{"formula": "(0001) NaNbO2 surface", "sg": "P63/mmc", "xc": "r²SCAN", "IP [eV]": 2.73}